Calculated properties

| Compound | Symmetry | Case | Functional | Remark | VBM depth below vacuum [eV] | lab value |
|---|---|---|---|---|---|---|
| silver chromium disulfide | R3m | (11-20) surface plane, thickness t = 7.1 Å | DFT-r2SCAN | - | 5.40 | - |
| GaAlAs2 | Pmc21 | (010) surface, 20.8 Å film | DFT-PBEsol | - | 5.09 | - |
| cubic boron phosphide | - | (110) surface plane, thickness t = 16.1 Å | rSCAN | - | 5.75 | - |
| MgS5Zn4 | R3m | (11-20) surface plane, thickness t = 7.8 Å | HSEsol | - | 6.90 | - |
| Cu3In2O6Sc | C2/m | (010) surface plane, thickness t = 9.8 Å | DFT-PBE | - | 4.35 | - |
| CdH2O2 | - | neutral O monovacancy (VO) in a sheet, 35-atom supercell | TPSS | doubtful | 4.25 | - |
| Ge3HSi | - | 2D sheet, outermost H replaced by F | vdW-DF | - | 7.14 | - |
| Cr2GeSe6Si | - | 2D sheet | DFT-PBE | - | 5.66 | - |
| Cd2SeTe | P3m1 | (11-20) surface plane, thickness t = 4.4 Å | HSE06@PBE | - | 6.23 | - |
| ferroelectric lithium niobate | - | (11-20) surface plane, thickness t = 7.7 Å | DFT-PBEsol | - | 7.20 | - |
| Cd2ClP3 | C2/c | (001) surface plane, thickness t = 11.3 Å | DFT-PBE | - | 5.14 | - |
| SSeZn2 | P3m1 | (11-20) surface plane, thickness t = 3.9 Å | DFT-HSE06 | - | 6.85 | - |
| MnReS4 | P-1 | 2D sheet, 2 layers thick | vdW-DF-C09 | doubtful | 5.80 | - |
| GeO4Sn | P21/c | (001) surface plane, thickness t = 7.4 Å | PBE+D3(BJ) | - | 7.35 | - |
| GaN4ScY2 | Cm | (010) surface plane, thickness t = 8.1 Å | DFT-PBEsol | - | 3.45 | - |
| LaSi2NbO8 | I-4m2 | (100) surface, 10.3 Å film | DFT-PBEsol | - | 6.96 | - |
| GaN4Sc3 | I4/mmm | (100) surface plane, thickness t = 4.5 Å | DFT-r2SCAN | - | 3.85 | - |
| PdSSe | Pca21 | (100) surface plane, thickness t = 5.8 Å | DFT-PBEsol | - | 5.37 | - |
| AlMgO4Sc | R3m | (11-20) surface plane, thickness t = 4.9 Å | DFT-HSE06 | - | 6.40 | - |
| lanthanum lutetium oxide | P3m1 | (11-20) surface plane, thickness t = 5.6 Å | DFT-PBE | - | 4.13 | - |
| ZnO | F-43m | (110) surface, 8.0 Å film | DFT (LDA) | - | 6.25 | ZnO (P63mc): ionisation energy = 7.3 eV (n-type, photoelectric emission) |
| B2NP | P3m1 | (11-20) surface plane, thickness t = 5.8 Å | DFT (LDA) | - | 5.50 | - |
| AlAs3In2 | I-4m2 | (100) surface plane, thickness t = 6.4 Å | DFT-PBE | - | 4.98 | - |
| α-PbO2-type tin dioxide | Pbcn | (100) surface plane, thickness t = 9.6 Å | HSE06@PBE | - | 9.31 | SnO2 (P42/mnm): ionisation energy = 8.6 eV |
| CdMgSSe | P3m1 | (11-20) surface plane, thickness t = 12.5 Å | revPBE | - | 5.79 | - |
| aluminum nitride | - | 2D sheet | DFT-r2SCAN | - | 5.55 | - |
| NbO5V | Cm | (010) surface plane, thickness t = 3.7 Å | RPBE | - | 6.60 | - |
| alpha-LiGaO2 | R-3m | (11-20) surface, 7.3 Å film | HSE06@PBE | - | 7.14 | - |
| MoS2Se2W | Cm | 2D sheet, 3 layers thick | HSE03 | doubtful | 5.36 | - |
| InN5Sc4 | Immm | (010) surface plane, thickness t = 4.6 Å | rev-vdW-DF2 | - | 4.15 | - |
| AgAsBa | P63/mmc | (11-20) surface plane, thickness t = 4.6 Å | DFT-HSE06 | - | 3.71 | - |
| zinc-blende GaAs | F-43m | (110) surface, 18.3 Å film | DFT-r2SCAN | - | 5.18 | ionisation energy = 5.47 eV ((110) face, 300 K, photoelectric threshold) |